Computed values

| compound | symmetry | system | theory | remark | result |
|---|---|---|---|---|---|
| Ru$_2$ZrSi | Fm$\bar{3}$m | - | r2SCAN meta-GGA | - | high-frequency dielectric constant ε$_∞$ (r2SCAN) 27.45 |
| Sr$_2$MgCdAs$_2$Se | R3m | start: r²SCAN | G0W0 from r2SCAN | - | smallest direct energy gap from single-shot GW with r²SCAN orbitals and eigenvalues 1.92 eV; minimum direct gap minus fundamental gap from G0W0 on top of r2SCAN 0.00 eV |
| Pt$_2$Ta$_4$N$_3$ | P6$_3$/mmc | - | DFT (PBEsol) | - | cell volume per atom 12.4 Å3/atom |
| Ti$_2$MoTe$_2$S$_4$ | P6$_3$/mmc | - | r2SCAN+rVV10 | - | density 4.98 g/cm3; E$_{compound}$ − E$_{competing}$ phases 35 meV atom⁻¹; energy of cohesion 4.79 eV/atom; density of states at the Fermi energy 0.22 per eV per atom |
| CoCr$_3$Cl$_{12}$ | R$\bar{3}$ | - | r2SCAN+U+rVV10 | - | density 3.05 g/cm3; E$_{compound}$ − E$_{competing}$ phases 23 meV atom⁻¹ |
| (12$\bar{3}$2) AgAu$_6$Sc$_7$O$_{14}$ surface | R$\bar{3}$ | - | r2SCAN meta-GGA | - | surface energy 0.82 J/m^2 |
| double perovskite Ba$_2$ZnWO$_6$ | - | - | an optimally tuned hybrid (PBE-based, with a spin-orbit correction) | - | calculated energy difference ΔE$_g$ between the smallest direct and fundamental band gaps using the optimally tuned (OT) hybrid 0.11 eV |
| (0001) Ag$_8$In$_3$O$_6$ surface | P$\bar{3}$ | - | RPBE | relaxed again to a volume 8% larger than its try's | RPBE-calculated adsorption energy E$_{ads}$ for OH 0.73 eV |
| LaAgO$_3$ | Pnma | - | r2SCAN meta-GGA | - | shear modulus 40 GPa; Young's modulus E 107 GPa |
| NaAg2Mg2Ga3S8 | P2 | - | the study of doping limits (r2SCAN, against HSE06's band edges) | - | E$_C$ − E$_F$ at the n-type doping limit 0.88 eV; p-type dopability limit above the valence band edge 0.67 eV; lower of the n-type and p-type doping limits 0.67 eV |
| ordered K$_{0.5}$Na$_{0.5}$BaB$_6$Se | I$\bar{4}$m2 | - | r2SCAN meta-GGA | - | density 3.80 g/cm3; energy of cohesion 5.36 eV/atom |
| gamma-CuBr | F$\bar{4}$3m | - | r2SCAN+rVV10 | - | net spin moment 0.00 μB per atom |